Relaxed structures from a DFT study of an O vacancy near the interface of amorphous SiO2 on β-Ga2O3(010)

They can include metastable forms and reference structures, such as a clean host or a free molecule. Learned potentials proposed many of the starting structures, and made any amorphous part.

A periodic cell (Ga64O175Si40), relaxed in HSE06:
279
Lattice="12.2476 0 0 -2.7362 11.2917 0 0 0 24.9266" pbc="T T T"
O 1.203 3.143 0.078
O 8.74 5.159 0.349
O 9.924 2.757 0.434
Ga 6.707 5.109 0.525
Ga 9.758 6.766 0.483
O 7.591 10.528 0.52
Ga 0.207 4.565 0.563
Ga 4.09 0.926 0.691
O 6.092 1.381 0.839
O 5.234 4.188 0.784
O 4.594 7.057 0.779
O 8.393 8.106 0.779
O 3.997 9.639 0.812
O 1.116 6.118 0.893
O 2.206 0.709 1.044
O 0.478 8.796 0.967
Ga 5.57 10.426 1.001
Ga -2.168 11.273 1.028
Ga 2.873 6.436 1.211
O -1.522 6.841 2.051
O -0.743 4.16 2.156
Ga 0.398 7.477 2.216
Ga 2.908 9.574 2.233
O -2.25 9.837 2.199
O -0.001 1.218 2.338
Ga 4.44 3.851 2.311
O 6.911 5.918 2.269
Ga 7.049 1.562 2.435
O 3.776 2.144 2.404
O 7.822 3.237 2.391
Ga 9.737 3.42 2.391
Ga 5.658 7.242 2.39
O 6.331 8.969 2.371
O 1.783 10.974 2.376
O 8.325 0.226 2.525
Ga 1.888 1.76 2.546
O 3.165 5.174 2.505
O 2.426 7.747 2.492
Ga 8.263 9.116 2.493
Ga 0.232 4.347 3.733
Ga 7.239 4.599 3.75
O 9.23 4.846 3.725
Ga 9.864 6.59 3.694
Ga -1.077 9.979 3.714
Ga 11.245 0.916 3.814
O 10.022 2.279 3.829
O 1.514 3.039 3.838
O 0.861 6.087 3.825
O 0.023 8.527 3.789
O 2.278 0.429 3.923
Ga 4.252 0.689 3.912
O 5.419 4.014 3.886
O 4.726 6.963 3.921
O 8.592 7.91 3.85
O 3.945 9.665 3.851
Ga 5.77 10.235 3.946
O 7.817 10.467 3.886
O 6.074 1.336 3.962
Ga 2.87 6.356 4
O -0.707 4.077 5.288
O 7.008 5.712 5.346
O -1.469 6.745 5.281
Ga 0.362 7.335 5.34
O -2.057 9.73 5.3
O -0.031 1.123 5.375
O 7.761 3.2 5.354
Ga 9.736 3.448 5.356
Ga 4.429 3.779 5.423
O 3.171 5.124 5.439
Ga 5.771 7.062 5.434
O 2.344 7.641 5.407
O 6.345 8.848 5.384
Ga 8.356 9.107 5.383
Ga 2.955 9.411 5.364
O 1.719 10.771 5.438
O 8.319 0.073 5.467
Ga 7.123 1.462 5.457
Ga 1.708 2.018 5.506
O 3.696 2.051 5.46
Ga 0.534 4.031 6.73
O 9.96 2.182 6.809
O 9.229 4.72 6.817
Ga 9.797 6.486 6.815
O 8.594 7.882 6.829
Ga -1.053 9.859 6.837
Ga 11.194 0.847 6.868
Ga 7.238 4.486 6.855
O 0.917 5.928 6.874
O 0.112 8.448 6.903
O 3.941 9.552 6.92
Ga 5.797 10.115 6.911
O 7.835 10.389 6.888
O 2.275 0.367 6.957
Ga 4.255 0.643 6.958
O 6.079 1.206 6.952
O 5.391 3.913 6.987
Ga 2.899 6.255 6.968
O 4.774 6.847 6.959
O -0.598 3.891 8.229
O 7.756 3.074 8.33
Ga 9.788 3.337 8.292
Ga 8.337 9.058 8.33
O 8.301 0.021 8.426
O -0.03 0.965 8.4
O 7.107 5.668 8.384
O -1.492 6.601 8.383
Ga 0.356 7.158 8.398
O 2.341 7.559 8.418
O 6.328 8.797 8.398
Ga 2.933 9.327 8.449
O -2.056 9.623 8.379
Ga 1.821 1.409 8.486
Ga 7.061 1.366 8.492
O 3.743 1.959 8.489
O 3.144 5.036 8.453
Ga 5.82 6.982 8.49
O 1.724 10.717 8.523
Ga 4.446 3.744 8.611
O 9.354 4.547 9.733
O 10.104 2.092 9.818
O 1.447 2.688 9.82
Ga 0.304 4.124 9.782
O 8.537 7.789 9.754
Ga 7.379 4.343 9.855
O 0.908 5.845 9.912
Ga 9.723 6.37 9.884
Ga -1.099 9.629 9.944
Ga 5.786 10.108 9.852
O 7.811 10.331 9.88
O 2.257 0.136 9.983
Ga 11.243 0.72 9.954
O 6.036 1.19 10.027
Ga 2.889 6.255 9.957
O 4.78 6.852 9.98
O -0.079 8.157 10.008
O 3.934 9.58 9.968
Ga 4.247 0.598 10.067
O 5.532 4.09 10.069
O 7.881 3.095 11.219
Ga 1.752 1.621 11.333
Ga 9.75 3.199 11.28
O 3.494 5.025 11.327
Ga 5.314 5.72 11.346
O 2.38 7.527 11.311
Ga 8.112 8.732 11.286
O 3.595 1.826 11.434
O -0.613 3.795 11.393
O 7.244 5.702 11.372
O 9.9 9.555 11.394
O 8.166 0.107 11.483
O 6.29 9.133 11.495
O 0.05 0.791 11.605
Ga 7.02 1.557 11.567
Ga 0.585 7.13 11.622
Ga 3.077 9.17 11.567
O 9.852 6.133 11.69
O 1.617 10.38 11.767
Ga 3.473 3.486 12.187
Si 8.415 6.225 12.464
Si -2.257 10.737 12.497
O 1.657 3.149 12.555
Si 5.559 10.158 12.566
O -0.037 8.499 12.676
Si 0.304 4.12 12.754
O 0.593 5.668 12.753
O 8.137 7.756 12.814
O -0.708 11.061 12.846
O 9.826 2.322 12.876
O 5.93 1.556 12.984
O 4.147 9.555 12.969
Si 0.547 9.943 12.955
O 5.091 6.243 13.102
O 4.612 3.745 13.725
O 9.053 10.419 13.724
O 8.49 5.291 13.772
O 6.449 10.628 13.8
O -0.38 3.461 14.053
Si 5.75 2.539 14.2
Si 10.531 2.565 14.286
Si 4.557 5.391 14.316
O 1.06 9.985 14.485
O 7.095 3.274 14.593
Si 7.789 10.871 14.654
O 3.012 5.534 14.799
O 10.797 1.126 14.999
Si 8.3 4.267 14.994
O 9.61 3.411 15.3
O 5.091 1.803 15.448
O 5.539 5.458 15.563
O 1.291 7.496 15.573
Si 1.237 9.112 15.837
O 7.673 9.941 15.948
Si 2.327 6.329 16.054
O 7.947 5.01 16.374
O 7.051 7.426 16.43
O 5.159 9.239 16.544
O 2.641 9.556 16.492
Si 6.639 5.9 16.661
O 3.582 7.109 16.728
Si 6.721 8.95 16.793
O 0.111 9.47 16.941
O 3.12 1.487 17.049
Si 4.643 2.006 16.972
O 1.628 5.275 17.092
Si 3.797 8.66 17.157
O 4.721 3.565 17.402
O 5.587 1.177 17.988
O 6.111 5.601 18.164
O 0.813 1.869 18.293
O 10.537 2.119 18.373
O 6.922 9.135 18.363
Si 2.334 1.39 18.456
O 7.988 1.988 18.531
Si -0.042 9.671 18.546
O 8.79 10.951 18.463
Si 1.098 5.468 18.638
Si 5.282 4.335 18.729
O -0.511 5.383 18.735
O 3.694 8.643 18.775
Si 11.743 1.202 18.911
O -0.468 11.163 18.939
O 1.61 6.953 18.962
O -1.2 8.661 19.006
Si 6.528 1.741 19.182
Si 9.28 2.662 19.22
O 9.408 4.265 19.313
O 1.309 9.437 19.396
Si 7.83 9.981 19.356
O 3.109 2.324 19.511
O 6.097 3.25 19.606
Si 2.352 8.224 19.594
O 4.101 4.799 19.717
O 1.615 4.431 19.778
Si 10.563 5.263 19.844
O 9.823 6.659 20.084
Si 10.105 8.225 20.225
O 8.689 8.956 20.224
Si 2.993 3.745 20.289
O 6.448 0.735 20.428
O 6.92 10.848 20.362
O 11.683 1.159 20.545
O 9.299 2.127 20.748
O 2.653 7.87 21.12
Si 10.195 0.855 21.194
O -1.01 4.85 21.271
O -1.456 8.617 21.627
O 4.227 0.94 21.836
Si 5.745 0.406 21.855
O 3.21 3.406 21.853
O 3.231 10.134 22.18
Si 2.865 8.606 22.537
O 10.082 0.594 22.733
Si 11.088 4.224 22.736
Si 3.415 2.018 22.765
O -0.291 2.867 22.821
O 9.503 3.864 22.94
O 6.527 1.254 22.981
O 1.889 1.462 22.952
O 4.087 7.752 23.225
Si -1.886 8.741 23.164
O 1.537 8.454 23.443
O 8.824 9.337 23.366
Si 0.742 2.131 23.83
O 10.325 7.298 23.829
O -0.848 9.727 23.904
O 6.359 6.26 24.039
O -0.848 5.032 24.098
O 4.05 2.216 24.203
Si 5.297 7.436 24.215
O 6.232 8.805 24.271
Si 6.999 1.612 24.437
O 7.483 3.187 24.405
Si 8.998 3.766 24.445
O -0.163 0.91 24.519
Ga 10.187 0.986 24.46
Si 0.698 9.453 24.46
O 1.533 10.793 24.485
Si 7.796 9.13 24.566
O 8.323 0.696 24.783

A periodic cell (Ga64O175Si40), relaxed in HSE06:
279
Lattice="12.2476 0 0 -2.7362 11.2917 0 0 0 24.9266" pbc="T T T"
O 1.223 3.084 0.171
O 9.953 2.734 0.45
O 8.759 5.129 0.353
Ga 6.74 5.105 0.541
Ga 9.776 6.737 0.486
O 7.624 10.498 0.536
Ga 0.228 4.539 0.599
Ga 4.131 0.888 0.666
O 6.128 1.354 0.822
O 5.273 4.17 0.786
O 4.611 7.031 0.794
O 8.405 8.072 0.784
O 4.009 9.613 0.802
O 1.139 6.095 0.898
O 2.234 0.667 1.003
O 0.525 8.775 0.978
Ga 5.586 10.392 0.995
Ga -2.134 11.208 1.01
Ga 2.894 6.411 1.223
O -1.502 6.815 2.053
O -0.703 4.136 2.196
Ga 0.418 7.445 2.22
Ga 2.92 9.546 2.221
O -2.23 9.791 2.191
O 0.018 1.181 2.305
Ga 4.47 3.838 2.308
O 6.937 5.906 2.286
O 1.808 10.964 2.331
Ga 7.103 1.557 2.402
Ga 1.886 1.805 2.421
O 3.783 2.134 2.374
O 7.851 3.242 2.381
Ga 9.763 3.425 2.399
Ga 5.672 7.219 2.407
O 6.34 8.946 2.371
O 8.359 0.208 2.51
O 3.174 5.142 2.514
O 2.443 7.722 2.502
Ga 8.268 9.096 2.491
O 9.266 4.837 3.742
Ga 9.886 6.585 3.705
Ga -1.08 9.923 3.708
O 2.288 0.393 3.847
Ga 4.313 0.696 3.848
Ga 11.238 0.907 3.772
O 10.043 2.285 3.835
O 1.531 2.963 3.849
Ga 0.282 4.311 3.778
Ga 7.257 4.582 3.771
O 0.877 6.062 3.837
O 0.037 8.496 3.788
O 3.952 9.658 3.838
O 6.114 1.342 3.917
O 5.426 4.01 3.889
O 4.729 6.944 3.93
O 8.62 7.911 3.859
Ga 5.777 10.225 3.944
O 7.831 10.459 3.866
Ga 2.873 6.344 4.011
O -0.046 1.132 5.34
Ga 1.79 1.627 5.271
O 7.773 3.217 5.332
O -0.636 4.033 5.341
O 7.022 5.726 5.339
O -1.454 6.731 5.295
O -2.044 9.748 5.302
O 8.326 0.08 5.45
Ga 7.141 1.477 5.431
O 3.717 2.039 5.388
Ga 9.758 3.469 5.366
Ga 4.413 3.786 5.414
Ga 5.781 7.069 5.441
Ga 0.368 7.335 5.368
O 2.348 7.644 5.41
O 6.35 8.855 5.369
Ga 8.365 9.119 5.389
Ga 2.959 9.416 5.355
O 1.728 10.783 5.374
O 3.142 5.115 5.458
O 2.256 0.437 6.834
O 9.957 2.205 6.805
Ga 0.511 4.087 6.83
O 9.231 4.742 6.804
Ga 9.794 6.511 6.83
O 8.598 7.91 6.838
Ga 4.244 0.661 6.895
Ga 11.182 0.864 6.851
O 6.068 1.238 6.904
Ga 7.242 4.51 6.855
O 0.912 5.961 6.889
O 0.106 8.482 6.903
O 3.936 9.573 6.909
Ga -1.054 9.907 6.865
Ga 5.794 10.13 6.91
O 7.834 10.409 6.863
O 5.391 3.941 6.963
Ga 2.903 6.297 6.981
O 4.778 6.866 6.96
Ga 1.686 2.032 8.056
O 0.015 1.038 8.326
O 7.745 3.097 8.307
Ga 9.761 3.347 8.309
O -0.671 3.979 8.279
Ga 8.341 9.099 8.348
O 8.278 0.05 8.405
O 3.686 2.053 8.392
O 7.102 5.693 8.376
O -1.503 6.646 8.396
Ga 0.349 7.215 8.429
O 2.336 7.603 8.417
O 6.318 8.832 8.386
Ga 2.926 9.375 8.449
O -2.05 9.66 8.393
O 1.7 10.762 8.428
Ga 7.038 1.392 8.457
O 3.149 5.088 8.458
Ga 5.824 7.016 8.5
Ga 4.462 3.808 8.596
O 9.324 4.568 9.745
O 10.117 2.096 9.803
O 1.409 2.783 9.771
Ga 0.237 4.194 9.84
O 8.504 7.812 9.758
Ga 5.785 10.158 9.849
O 7.816 10.388 9.815
Ga 4.138 0.729 9.893
Ga 11.311 0.751 9.889
Ga 7.376 4.366 9.864
O 0.894 5.891 9.919
Ga 9.699 6.395 9.886
O 5.97 1.221 9.957
Ga 2.885 6.292 9.975
O 4.787 6.883 9.99
O -0.072 8.2 10.022
O 3.916 9.615 9.972
Ga -1.072 9.688 9.961
O 2.31 0.124 10.057
O 5.533 4.121 10.057
Ga 1.768 1.622 11.187
O 7.857 3.067 11.19
Ga 9.722 3.148 11.291
O 3.496 5.057 11.33
O 2.374 7.545 11.322
Ga 8.132 8.747 11.312
O 3.599 1.904 11.351
O -0.671 3.816 11.422
Ga 5.308 5.745 11.359
O 7.239 5.702 11.385
O 9.883 9.582 11.386
O 8.109 0.132 11.466
Ga 6.929 1.557 11.521
O 6.33 9.208 11.486
O 0.069 0.819 11.563
Ga 0.579 7.15 11.648
Ga 3.052 9.201 11.589
O 9.845 6.189 11.688
O 1.611 10.337 11.884
Ga 3.426 3.511 12.182
O 1.625 3.138 12.51
Si 8.413 6.238 12.471
Si -2.26 10.774 12.484
Si 5.55 10.195 12.561
O 0.601 5.656 12.747
O -0.086 8.465 12.725
Si 0.29 4.111 12.763
O 8.104 7.76 12.833
O 9.819 2.301 12.895
O -0.73 11.038 12.905
O 5.886 1.566 12.967
O 4.173 9.531 12.967
Si 0.512 9.91 13.011
O 5.092 6.252 13.12
O 4.583 3.752 13.721
O 8.994 10.452 13.67
O 8.51 5.286 13.764
O 6.407 10.695 13.808
O -0.387 3.46 14.07
Si 5.725 2.549 14.184
Si 10.525 2.561 14.3
Si 4.545 5.392 14.32
O 1.005 9.951 14.549
O 7.076 3.288 14.562
Si 7.765 10.891 14.644
O 3 5.535 14.806
O 10.799 1.131 15.03
Si 8.289 4.263 14.982
O 9.591 3.401 15.306
O 5.086 1.812 15.442
O 5.521 5.445 15.575
O 1.274 7.467 15.625
Si 1.219 9.083 15.884
O 7.659 9.933 15.923
Si 2.328 6.31 16.077
O 7.936 5.005 16.362
O 7.039 7.419 16.429
O 2.63 9.533 16.522
O 5.152 9.234 16.556
Si 6.63 5.892 16.659
O 3.586 7.091 16.747
Si 6.718 8.948 16.783
Si 4.653 1.992 16.972
O 0.11 9.446 17
O 3.138 1.454 17.072
O 1.649 5.239 17.115
Si 3.796 8.644 17.172
O 4.721 3.549 17.416
O 5.614 1.165 17.973
O 6.119 5.587 18.168
O 0.837 1.85 18.317
O 10.56 2.094 18.392
O 6.935 9.136 18.352
Si 2.358 1.368 18.481
O 8.012 1.972 18.535
O 8.821 10.927 18.489
Si -0.033 9.652 18.598
Si 5.296 4.319 18.735
Si 1.115 5.444 18.654
O -0.493 5.357 18.757
O 3.7 8.626 18.793
Si 11.767 1.18 18.93
O 1.616 6.935 18.968
O -1.197 8.643 19.04
O -0.446 11.149 18.99
Si 6.548 1.723 19.174
Si 9.301 2.638 19.235
O 9.434 4.239 19.344
Si 7.845 9.956 19.363
O 3.132 2.31 19.529
O 1.315 9.409 19.455
O 6.115 3.229 19.606
Si 2.364 8.196 19.612
O 4.125 4.785 19.735
O 1.637 4.418 19.803
Si 10.589 5.236 19.873
O 9.846 6.628 20.128
Si 10.106 8.198 20.248
O 8.681 8.909 20.232
Si 3.017 3.732 20.303
O 6.461 0.706 20.413
O 6.942 10.822 20.378
O 11.702 1.145 20.566
O 9.309 2.097 20.761
O 2.677 7.815 21.132
Si 10.213 0.831 21.206
O -0.967 4.829 21.297
O -1.45 8.615 21.643
Si 5.763 0.372 21.839
O 4.251 0.923 21.834
O 3.236 3.392 21.869
O 3.234 10.097 22.163
Si 2.874 8.571 22.538
O 10.11 0.579 22.747
Si 3.451 2.002 22.769
Si 11.133 4.211 22.764
O -0.225 2.869 22.869
O 6.56 1.206 22.967
O 1.93 1.446 22.985
O 9.551 3.837 22.954
O 4.096 7.731 23.244
Si -1.88 8.715 23.177
O 1.538 8.419 23.435
O 8.831 9.31 23.374
O 10.33 7.265 23.825
Si 0.784 2.1 23.872
O -0.849 9.691 23.943
O -0.817 5.017 24.133
O 6.385 6.257 24.055
O 4.095 2.198 24.204
Si 5.309 7.421 24.231
O 6.239 8.796 24.291
Si 7.033 1.576 24.417
O 7.516 3.149 24.387
Si 9.025 3.734 24.45
O -0.133 0.871 24.518
Ga 10.218 0.959 24.475
Si 0.715 9.421 24.46
O 1.551 10.76 24.455
Si 7.809 9.102 24.577
O 8.355 0.663 24.78

A periodic cell (Ga64O175Si40, charge -1, net moment 1 μB), relaxed in HSE06:
279
Lattice="12.2476 0 0 -2.7362 11.2917 0 0 0 24.9266" pbc="T T T"
O 1.19 3.079 0.191
O 8.746 5.112 0.338
O 9.957 2.726 0.438
Ga 6.742 5.221 0.549
Ga 9.754 6.729 0.522
Ga 0.137 4.5 0.63
O 7.733 10.527 0.574
Ga 4.138 0.866 0.668
O 6.141 1.317 0.806
O 5.417 4.107 0.805
O 4.787 7.109 0.836
O 8.405 8.082 0.802
O 3.983 9.642 0.781
O 2.224 0.657 0.998
Ga 2.818 6.284 0.951
O 0.511 8.79 0.976
Ga 5.577 10.363 1.005
Ga -2.165 11.223 1.024
O 0.935 6.028 1.098
O -1.568 6.828 2.098
O -0.766 4.086 2.24
Ga 0.418 7.444 2.22
Ga 2.895 9.48 2.191
O -2.224 9.802 2.209
O 0.012 1.199 2.312
Ga 4.469 3.866 2.263
O 6.989 5.942 2.323
O 1.813 10.943 2.317
Ga 7.092 1.551 2.386
Ga 1.891 1.832 2.388
O 3.792 2.139 2.352
O 7.855 3.227 2.401
Ga 9.734 3.394 2.431
O 3.173 5.144 2.445
Ga 5.695 7.25 2.428
O 2.439 7.665 2.435
O 6.358 8.995 2.397
O 8.365 0.217 2.505
Ga 8.28 9.115 2.508
Ga 9.846 6.581 3.733
Ga -1.066 9.923 3.706
O 2.297 0.396 3.834
Ga 4.315 0.686 3.819
Ga 11.243 0.918 3.785
O 1.525 2.965 3.837
Ga 0.273 4.32 3.781
Ga 7.243 4.594 3.763
O 9.248 4.822 3.796
O 0.048 8.497 3.791
O 3.945 9.654 3.819
O 6.106 1.343 3.909
O 10.015 2.26 3.874
O 5.423 4.014 3.869
O 0.874 6.051 3.905
Ga 2.872 6.352 3.903
O 4.738 6.954 3.936
O 8.598 7.926 3.887
Ga 5.769 10.239 3.937
O 7.842 10.475 3.898
Ga 1.799 1.625 5.243
O 7.016 5.735 5.349
O -1.467 6.741 5.309
Ga 2.958 9.413 5.337
O -2.036 9.759 5.305
O 8.313 0.085 5.45
O -0.035 1.147 5.352
Ga 7.13 1.483 5.42
O 3.713 2.051 5.388
O 7.757 3.22 5.357
Ga 9.745 3.48 5.372
Ga 4.403 3.806 5.387
O -0.642 4.027 5.353
O 3.144 5.138 5.421
Ga 5.774 7.079 5.441
Ga 0.374 7.326 5.359
O 2.354 7.647 5.403
O 6.343 8.869 5.388
Ga 8.363 9.139 5.395
O 1.727 10.787 5.362
O 2.254 0.451 6.832
O 9.95 2.211 6.817
Ga 0.502 4.101 6.833
Ga 7.23 4.515 6.847
O 9.224 4.749 6.827
Ga 9.788 6.521 6.839
O 8.595 7.924 6.849
Ga 4.239 0.673 6.867
Ga 11.184 0.878 6.855
O 6.061 1.246 6.9
O 5.38 3.951 6.949
O 0.907 5.968 6.906
Ga 2.898 6.314 6.933
O 0.104 8.486 6.904
O 3.926 9.586 6.905
Ga -1.048 9.917 6.863
Ga 5.786 10.133 6.901
O 7.834 10.424 6.878
O 4.775 6.88 6.963
Ga 1.677 2.066 8.034
O 0.016 1.051 8.334
O 7.736 3.103 8.32
Ga 9.753 3.359 8.308
O -0.679 3.989 8.289
Ga 8.342 9.112 8.347
O 8.273 0.054 8.405
Ga 7.034 1.397 8.446
O 3.679 2.074 8.389
O 3.144 5.111 8.439
O 7.093 5.697 8.381
O -1.508 6.655 8.407
Ga 0.347 7.226 8.422
O 2.331 7.616 8.418
O 6.315 8.842 8.395
Ga 2.914 9.389 8.439
O -2.047 9.673 8.396
O 1.691 10.78 8.415
Ga 5.82 7.026 8.495
Ga 4.454 3.832 8.576
O 10.109 2.102 9.81
O 1.41 2.794 9.771
Ga 0.237 4.203 9.841
O 9.316 4.573 9.757
O 8.503 7.821 9.761
Ga 5.773 10.157 9.842
O 7.818 10.395 9.831
Ga 4.129 0.764 9.855
Ga 11.308 0.762 9.891
O 5.965 1.229 9.95
Ga 7.362 4.371 9.859
O 0.888 5.901 9.928
Ga 2.881 6.313 9.949
Ga 9.693 6.402 9.892
O 4.783 6.9 9.987
O -0.069 8.209 10.025
O 3.9 9.629 9.971
Ga -1.069 9.695 9.961
O 2.318 0.127 10.071
O 5.517 4.13 10.052
Ga 1.769 1.628 11.178
O 7.844 3.081 11.199
O 3.601 1.911 11.346
Ga 9.712 3.166 11.285
O 3.484 5.071 11.32
Ga 5.295 5.755 11.348
O 2.377 7.547 11.322
Ga 8.126 8.768 11.304
O -0.671 3.821 11.425
O 7.225 5.714 11.383
O 9.887 9.586 11.391
O 8.101 0.139 11.466
Ga 6.921 1.564 11.511
O 6.318 9.213 11.483
O 0.075 0.825 11.57
Ga 0.583 7.147 11.643
Ga 3.043 9.206 11.59
O 9.832 6.189 11.696
O 1.606 10.325 11.923
Ga 3.424 3.522 12.161
O 1.628 3.141 12.51
Si 8.395 6.25 12.467
Si -2.259 10.777 12.489
Si 5.542 10.201 12.556
O -0.091 8.446 12.741
Si 0.293 4.112 12.761
O 0.602 5.656 12.755
O 8.097 7.775 12.826
O 9.811 2.317 12.891
O -0.733 11.025 12.93
O 5.887 1.569 12.965
O 4.168 9.534 12.969
Si 0.503 9.891 13.033
O 5.081 6.264 13.112
O 4.586 3.761 13.707
O 8.986 10.461 13.671
O 8.478 5.301 13.766
O 6.399 10.698 13.806
O -0.383 3.457 14.07
Si 5.719 2.554 14.177
Si 10.521 2.571 14.295
Si 4.543 5.397 14.309
O 7.072 3.281 14.575
O 0.986 9.932 14.578
Si 7.755 10.899 14.641
O 3.003 5.535 14.81
O 10.783 1.141 15.028
Si 8.28 4.27 14.979
O 9.592 3.421 15.298
O 5.065 1.819 15.43
O 5.525 5.449 15.561
O 1.275 7.453 15.651
Si 1.216 9.069 15.909
O 7.648 9.947 15.926
Si 2.338 6.3 16.09
O 7.932 5.01 16.363
O 7.035 7.426 16.413
O 2.63 9.522 16.541
Si 6.626 5.9 16.649
O 5.15 9.237 16.584
O 3.596 7.084 16.756
Si 6.718 8.952 16.788
Si 4.644 1.996 16.963
O 0.116 9.43 17.033
O 3.133 1.45 17.076
O 1.669 5.221 17.123
Si 3.796 8.635 17.196
O 4.715 3.554 17.404
O 5.613 1.169 17.956
O 6.11 5.597 18.156
O 0.846 1.827 18.332
O 10.565 2.043 18.382
O 6.954 9.118 18.356
Si 2.371 1.358 18.495
O 8.015 1.945 18.52
O 8.848 10.891 18.509
Si -0.024 9.635 18.631
Si 5.297 4.322 18.723
O -0.483 5.332 18.742
Si 1.126 5.426 18.661
O 3.699 8.608 18.814
Si 11.778 1.149 18.941
O 1.621 6.919 18.974
O -0.415 11.142 19.012
O -1.204 8.64 19.056
Si 6.548 1.719 19.161
Si 9.308 2.601 19.22
O 9.447 4.202 19.309
Si 7.858 9.93 19.379
O 3.148 2.311 19.529
O 1.316 9.377 19.494
O 6.132 3.234 19.579
Si 2.372 8.166 19.647
O 4.131 4.784 19.728
O 1.645 4.404 19.811
Si 10.59 5.207 19.85
O 9.83 6.595 20.07
Si 3.031 3.729 20.312
Si 10.101 8.157 20.252
O 8.678 8.877 20.252
O 6.45 0.709 20.399
O 6.953 10.803 20.383
O 11.706 1.129 20.573
O 9.311 2.073 20.749
Si 10.217 0.816 21.216
O 2.697 7.758 21.155
O -0.977 4.813 21.277
O -1.448 8.524 21.649
Si 5.754 0.352 21.828
O 4.255 0.935 21.831
O 3.26 3.397 21.872
O 3.201 10.07 22.095
Si 2.911 8.548 22.551
O 10.115 0.576 22.754
Si 3.466 2.008 22.781
O -0.211 2.864 22.844
Si 11.13 4.194 22.75
O 9.551 3.822 22.939
O 6.575 1.135 22.965
O 1.942 1.465 22.985
O 4.189 7.803 23.235
Si -1.859 8.68 23.188
O 1.577 8.399 23.45
O 8.866 9.306 23.377
Si 0.788 2.108 23.871
O 10.338 7.25 23.871
O -0.809 9.672 23.89
O 6.46 6.333 24.022
O -0.819 4.999 24.108
O 4.105 2.198 24.215
O 7.541 3.08 24.339
Si 5.369 7.486 24.27
O 6.278 8.894 24.316
Si 7.057 1.526 24.409
Si 9.013 3.713 24.436
O 1.553 10.761 24.43
O -0.121 0.876 24.501
Ga 10.231 0.959 24.49
Si 0.736 9.408 24.453
Si 7.856 9.138 24.598
O 8.38 0.613 24.78
